First-principles data

r²SCAN+D4 predicts that ordered Mg₀.₄Cd₀.₆S (Imm2, #44) has a cell volume per atom of 24.0 Å³ per atom. DD-RSH-CAM gives K substituting for Cs (K_{Cs}) in CsRbAs₃ (Fmmm, #69) (sublattice concentration 1/6) a computed widest DOS gap near the Fermi level E_F of 1.330 eV and a computed highest occupied to lowest unoccupied eigenvalue gap of 1.330 eV. DFT (PBEsol) predicts that the (100) surface of W2CoPt (I4/mmm) (3.8 Å film) has a computed band gap of 0.00 eV. HSE06 hybrid DFT gives the (110) Sc₂RuCo surface (P4/mmm, #123) (6.6 Å thick film) (remark: doubtful: it includes the strain energy of another functional's geometry) a surface energy σ of 2.26 J/m^2. r2SCAN meta-GGA gives neutral Sn on the Ca site (Sn_{Ca}) in CaLaInSn (F4̄3m, #216) (simulation box of 32 atoms) a near-Fermi-level density of states (DOS, window half-width ≈ 0.4 eV) of 0.591 states/eV per atom. HSE06 hybrid DFT gives Ga substituting for B in Sr3B2O6 (R-3c) (1 in 8) a computed widest DOS gap near the Fermi level E_F of 5.568 eV and a computed highest occupied to lowest unoccupied eigenvalue gap of 5.568 eV. HSE06 hybrid DFT gives Nb₇AlB₆ (C2, #5) (middle dopant pair) a near-Fermi-level density of states (DOS, window half-width ≈ 0.4 eV) of 0.210 states/eV per atom. HSE06 hybrid DFT predicts that the (110) surface of CaIrO3 (Cmcm) (12.1 Å film) (remark: doubtful) has a largest atomic spin magnetic moment of 0.557 Bohr magnetons. mBEEF gives As substituting for Se (site 2 of 9) in a sheet of HfSn4SSe9 (1 in 18) (remark: doubtful: it includes the strain energy of another functional's geometry) a substitutional energy of 2.21 eV. r2SCAN meta-GGA predicts that SrCaCdP₂ (Cmc2₁, #36) has a hole conductivity effective mass (directional harmonic mean) of 0.377 m_0, a VRH shear modulus G of 33.21 GPa, a Hill-averaged Young's modulus of 81.60 GPa, a VRH Poisson's ratio of 0.229, a longitudinal wave velocity of the polycrystalline aggregate of 4.857 km/s and an isotropic aggregate V_S of 2.882 km/s. HSE06 hybrid DFT predicts that neutral Hg on the Cd site (Hg_{Cd}) (site 1 of 2) in ordered Cd₀.₈Hg₀.₂Te (I4̄m2, #119) (30-atom supercell, referenced to the pure elements) (remark: doubtful: it includes the strain energy of another functional's geometry) has a ΔE_f of 0.64 eV. v2-sregTM predicts that Fe6Pt2PdNi (P4mm) has a near-Fermi-level density of states (DOS, window half-width ≈ 0.4 eV) of 0.774 states/eV per atom, an electron spin polarization in an energy window around E_F of -53.89 % and a largest atomic spin magnetic moment of 3.053 Bohr magnetons.